Q: What does LC-ωPBE-D3(BJ)/SMD//B3LYP-D4 give for the aqueous cleavage of the Ge-Ge bond of GeH(GeH3)F-GeH3 (a cluster model of germanium) by F⁻ (3 further explicit waters, etchant at 1 mol/L, associative path) (remark: this method missed its lab check; no saddle was found, so a constrained structure stands in for it; in ωB97M-V/SMD it lies below a neighboring minimum, so is no barrier from that side)?
A: The activation free energy from the separated reactants to the first transition state (Ge–F bond formation) at 25 °C is 33.5 kJ mol⁻¹.

Q: What does PBE0-D3(BJ)/SMD//B3LYP-D4 give for F⁻ attack on a GeH$_{3}$-SiH$_{3}$ cluster representing SiGe with Ge–Si bond rupture in aqueous medium (1 M etchant, +3 explicit H2O, direct reaction, no adduct formed) (remark: this method missed its lab check; no saddle was found, so a constrained structure stands in for it; in ωB97M-V/SMD it lies below a neighboring minimum, so is no barrier from that side)?
A: The Gibbs free energy change from the isolated reactants to the first transition state, where the germanium–fluorine bond forms and the germanium–silicon bond breaks, at 25 °C is 157.4 kJ mol⁻¹ and the G(TS2) − ΣG(isolated reactants) for the Ge–O bond-forming step at 25 °C is 162.9 kJ mol⁻¹.

Task: estimate the r2SCAN-D4/SMD//B3LYP-D4 result for the aqueous cleavage of the Si-Si bond of Si(SiH3)F2-SiH3 (a cluster model of silicon) by HO2⁻ (keeping its O-O bond) (3 further explicit waters, etchant at 1 mol/L, associative path) (remark: this method missed its lab check; no saddle was found, so a constrained structure stands in for it).
Answer: activation free energy from the separated reactants to the first transition state (Si–O bond formation) at 25 °C 18.9 kJ mol⁻¹

Task: estimate the r2SCAN-D4/SMD//B3LYP-D4 result for the aqueous-phase reaction of water with SiH(OH)$_{2}$–OSiH$_{3}$ (hydrogen silsesquioxane cluster model) that breaks the Si–O bond (microsolvated by 3 additional waters, in pure water, associative channel) (remark: this method missed its lab check; in ωB97M-V/SMD it lies below a neighboring minimum, so is no barrier from that side).
Answer: ΔG$_{TS1}$ vs. isolated reactants (Si–O bond making plus 2 H transfers, T = 25 °C) 63.2 kJ mol⁻¹ and ΔG$_{TS2}$ (Si-O breaking + H transfer, T = 25 °C, relative to the free reactants) 62.2 kJ mol⁻¹

Q: What does LC-ωPBE-D3(BJ)/SMD//B3LYP-D4 give for the aqueous cleavage of the Si-Si bond of Si(SiH3)F2-SiH3 (a cluster model of silicon) by F⁻ with NH4⁺ (3 further explicit waters, etchant at 1 mol/L, its parts already together, associative path) (remark: this method missed its lab check; no saddle was found, so a constrained structure stands in for it)?
A: The activation free energy from the separated reactants to the first transition state (Si–F bond formation) at 25 °C is 26.9 kJ mol⁻¹.

Task: estimate the r2SCAN-D4/SMD//B3LYP-D4 result for the oxidation of the Si–Ge bond in Si(OSiH$_{3}$)(GeH$_{3}$)$_{2}$-GeH$_{3}$ (a cluster model of native-oxide-covered SiGe) by aqueous H$_{2}$O$_{2}$ (stepwise oxidative pathway, 1 M etchant, 3 added explicit waters) (remark: this method missed its lab check; in ωB97M-V/SMD it lies below a neighboring minimum, so is no barrier from that side).
Answer: ΔG$_{TS1}$ vs. isolated reactants (Si–O bond making plus 2 H transfers, T = 25 °C) 66.6 kJ mol⁻¹

Q: What does r2SCAN-D4/SMD//B3LYP-D4 give for Si–Sn oxidation by H$_{2}$O$_{2}$(aq) in SiGeSn modeled as the Si(OH)$_{3}$-SnH$_{3}$ cluster (stepwise oxidative pathway, 1 M etchant, 3 added explicit waters) (remark: this method missed its lab check; the vibrations don't confirm a saddle)?
A: The activation free energy from the separated reactants to the first transition state (Si–O bond formation) at 25 °C is 54.3 kJ mol⁻¹.

Task: estimate the PBE0-D3(BJ)/SMD//B3LYP-D4 result for the aqueous cleavage of the Si-O bond of Si(OSiH3)3-OSiH3 (a cluster model of SiO2) by water (3 further explicit waters, in pure water, associative path) (remark: this method missed its lab check; in ωB97M-V/SMD it lies below a neighboring minimum, so is no barrier from that side).
Answer: activation free energy from the separated reactants to the first transition state (Si–O bond formation) at 25 °C 65.2 kJ mol⁻¹, G(TS2) − G(separated reactants) for H transfer at 25 °C 80.7 kJ mol⁻¹ and TS3 free energy vs. free reactants (H transfer with Si-O bond rupture, 25 °C) 78.3 kJ mol⁻¹

Q: What does PBE0-D3(BJ)/SMD//B3LYP-D4 give for aqueous-phase scission of the silicon–oxygen bond in SiF$_{3}$-OSiF$_{3}$ (a molecular model for SiO$_{2}$) by the OH⁻ ion (with 3 extra explicit water molecules and 1 M etchant, via an associative route) (remark: this method missed its lab check; no saddle was found, so a constrained structure stands in for it; in ωB97M-V/SMD it lies below a neighboring minimum, so is no barrier from that side)?
A: The activation free energy from the separated reactants to the first transition state (Si–O bond formation) at 25 °C is 38.1 kJ mol⁻¹.

Task: estimate the PBE0-D3(BJ)/SMD//B3LYP-D4 result for the aqueous reaction of water with the SiGe model cluster Ge(OH)$_{3}$-SiH$_{3}$ that breaks the Ge–Si bond (microsolvated by 3 additional waters, in pure water, associative channel) (remark: this method missed its lab check; in ωB97M-V/SMD it lies below a neighboring minimum, so is no barrier from that side).
Answer: ΔG$_{TS1}$ vs. isolated reactants (Ge–O bond making plus 2 H transfers, T = 25 °C) 74.7 kJ mol⁻¹ and Gibbs free energy of TS3 (2 H transfers) relative to the separated reactants at 25 °C 151.9 kJ mol⁻¹

Task: estimate the LC-ωPBE-D3(BJ)/SMD//B3LYP-D4 result for Ge-O scission by H$_{3}$PO$_{4}$ (aqueous, Ge cluster model Ge(GeH$_{3}$)$_{3}$-OH) (with 3 extra explicit water molecules and 1 M etchant, via an associative route) (remark: this method missed its lab check; no saddle was found, so a constrained structure stands in for it).
Answer: activation free energy from the separated reactants to the first transition state (Ge–O bond formation) at 25 °C 47.8 kJ mol⁻¹

Task: estimate the LC-ωPBE-D3(BJ)/SMD//B3LYP-D4 result for aqueous-phase scission of the hafnium–oxygen bond in Hf(OH)$_{3}$-OHf(OH)$_{3}$ (a molecular model for HfO$_{2}$) by the HF$_{2}$⁻ ion (no further explicit waters, etchant at 1 mol/L, a path on which the metal first binds the new group) (remark: this method missed its lab check; in ωB97M-V/SMD it lies below a neighboring minimum, so is no barrier from that side; includes the metal's uptake of water; the metal may hold too few waters; with so few waters the separated reactants lie too high, so the etchant seems too reactive; forms with a further bridge, which can be much lower, were left out).
Answer: Gibbs free energy of the first transition state (Hf-F bond formation and H transfer) relative to the separated reactants at 25 °C 10.7 kJ mol⁻¹

Q: What does ωB97M-V/C-PCM//B3LYP-D4 give for nucleophilic cleavage of the Si–Br bond in SiH$_{2}$(SiH$_{3}$)–Br (a cluster model for Si following a halogen etch) by the F⁻ anion in aqueous media (with 3 extra explicit water molecules and 1 M etchant, via an associative route) (remark: this method missed its lab check; no saddle was found, so a constrained structure stands in for it)?
A: The activation free energy from the separated reactants to the first transition state (Si–F bond formation) at 25 °C is 35.1 kJ mol⁻¹ and the Gibbs energy at 25 °C of the second transition state, where the silicon–bromine bond breaks, referenced to infinitely separated reactants is -41.9 kJ mol⁻¹.

Task: estimate the ωB97M-V/SMD//B3LYP-D4 result for aqueous-phase scission of the silicon–germanium bond in SiHF$_{2}$-GeH$_{3}$ (a molecular model for SiGe) by the HF$_{2}$⁻ ion (with 3 extra explicit water molecules and 1 M etchant, via an associative route) (remark: this method missed its lab check; in ωB97M-V/SMD it lies below a neighboring minimum, so is no barrier from that side).
Answer: activation free energy from the separated reactants to the first transition state (Si–F bond formation) at 25 °C 18.0 kJ mol⁻¹ and relative Gibbs energy of TS4 (hydrogen transfer, 25 °C, separated reactants taken as zero) -11.3 kJ mol⁻¹

Q: What does LC-ωPBE-D3(BJ)/SMD//B3LYP-D4 give for In–P oxidation by Cl$_{2}$(aq) in InP modeled as the In(OH)$_{2}$(H$_{2}$O)-PH$_{2}$ cluster (stepwise oxidative pathway, 1 M etchant, 3 added explicit waters) (remark: this method missed its lab check; in ωB97M-V/SMD it lies below a neighboring minimum, so is no barrier from that side; includes the metal's uptake of water; the metal may hold too few waters)?
A: The Gibbs energy of the first transition state relative to the separated reactants (P-Cl forms and Cl-Cl breaks, 25 °C) is -3.8 kJ/mol.

Q: What does PBE0-D3(BJ)/SMD//B3LYP-D4 give for the aqueous oxidation of the Si-H bond of Si(GeH3)(SiH3)(OH)-H (a cluster model of SiGe) by peracetic acid (3 further explicit waters, etchant at 1 mol/L, multistep oxidation) (remark: this method missed its lab check; in ωB97M-V/SMD it lies below a neighboring minimum, so is no barrier from that side)?
A: The ΔG$_{TS1}$ vs. isolated reactants (Si–O bond making plus 2 H transfers, T = 25 °C) is 65.4 kJ mol⁻¹ and the ΔG‡ of TS2 (2 H transfers) measured from the separated reactants at 25 °C is 66.6 kJ mol⁻¹.

Q: What does LC-ωPBE-D3(BJ)/SMD//B3LYP-D4 give for aqueous-phase Ge–H bond breaking by the OH⁻ ion in GeH(GeH$_{3}$)$_{2}$-H (a molecular model of germanium) (no further explicit waters, etchant at 1 mol/L, direct path with no adduct) (remark: this method missed its lab check; no saddle was found, so a constrained structure stands in for it; with so few waters the separated reactants lie too high, so the etchant seems too reactive)?
A: The Gibbs free energy change from the isolated reactants to the first transition state, where the germanium–oxygen bond forms and the germanium–hydrogen bond breaks, at 25 °C is 85.7 kJ mol⁻¹.

Q: What does DLPNO-CCSD(T)/CBS//B3LYP-D4 plus ωB97M-V/SMD solvation give for the wet-chemical oxidation of the Si-H bond in a SiH(SiH$_{3}$)$_{2}$-H cluster representing silicon by aqueous HO$_{2}$⁻ (1 further explicit water, etchant at 1 mol/L, multistep oxidation) (remark: this method missed its lab check; in ωB97M-V/SMD it lies below a neighboring minimum, so is no barrier from that side; with so few waters the separated reactants lie too high, so the etchant seems too reactive)?
A: The activation free energy from the separated reactants to the first transition state (Si–O bond formation) at 25 °C is 28.8 kJ mol⁻¹.

Q: What does r2SCAN-D4/SMD//B3LYP-D4 give for the aqueous cleavage of the Si-O bond of SiF3-OSiH3 (a cluster model of SiO2) by OH⁻ (3 further explicit waters, etchant at 1 mol/L, associative path) (remark: this method missed its lab check; no saddle was found, so a constrained structure stands in for it; in ωB97M-V/SMD it lies below a neighboring minimum, so is no barrier from that side)?
A: The Gibbs free energy of the first transition state (Si-O bond formation and H transfer) relative to the separated reactants at 25 °C is 30.0 kJ mol⁻¹.

Q: What does r2SCAN-D4/SMD//B3LYP-D4 give for the aqueous SiH$_{2}$(GeH$_{3}$)-GeH$_{3}$ + HCl reaction (Si–Ge cleavage, SiGe cluster model) (3 additional explicit water molecules, 1 M preassociated etchant, direct pathway without adduct formation) (remark: this method missed its lab check; no saddle was found, so a constrained structure stands in for it)?
A: The Gibbs free energy change from the isolated reactants to the first transition state, where the silicon–chlorine bond forms and the silicon–germanium bond breaks, at 25 °C is 118.8 kJ mol⁻¹.

Task: estimate the LC-ωPBE-D3(BJ)/SMD//B3LYP-D4 result for Ge-O bond breaking by H$_{2}$O$_{2}$(aq), without O-O scission, in GeO$_{2}$ modeled as a Ge(OH)$_{3}$-OGeH$_{3}$ cluster (with 3 extra explicit water molecules and 1 M etchant, via an associative route) (remark: this method missed its lab check; the vibrations don't confirm a saddle).
Answer: activation free energy from the separated reactants to the first transition state (Ge–O bond formation) at 25 °C 53.9 kJ mol⁻¹

Task: estimate the LC-ωPBE-D3(BJ)/SMD//B3LYP-D4 result for the aqueous oxidation of the Ge-Ge bond of GeHF2-GeH3 (a cluster model of germanium) by HO2⁻ (3 further explicit waters, etchant at 1 mol/L, multistep oxidation) (remark: this method missed its lab check; no saddle was found, so a constrained structure stands in for it; in ωB97M-V/SMD it lies below a neighboring minimum, so is no barrier from that side).
Answer: activation free energy from the separated reactants to the first transition state (Ge–O bond formation) at 25 °C 19.1 kJ mol⁻¹

Q: What does ωB97M-V/SMD//B3LYP-D4 give for the aqueous cleavage of the Si-O bond of Si(CH3)-O at a corner of the cage Si4O6, whose other corners bear H (a cluster model of a low-k organosilicate) by H3PO4 (with 3 extra explicit water molecules and 1 M etchant, via an associative route) (remark: this method missed its lab check; in ωB97M-V/SMD it lies below a neighboring minimum, so is no barrier from that side)?
A: The Gibbs free energy of the first transition state (Si-O bond formation and H transfer) relative to the separated reactants at 25 °C is 63.3 kJ mol⁻¹.

Q: What does ωB97M-V/C-PCM//B3LYP-D4 give for the aqueous cleavage of the Si-O bond of SiF2-O in the ring SiF2O(SiH2O) (a cluster model of strained SiO2) by water (microsolvated by 3 additional waters, in pure water, associative channel) (remark: this method missed its lab check; no saddle was found, so a constrained structure stands in for it; in ωB97M-V/SMD it lies below a neighboring minimum, so is no barrier from that side)?
A: The activation free energy from the separated reactants to the first transition state (Si–O bond formation) at 25 °C is 25.9 kJ mol⁻¹.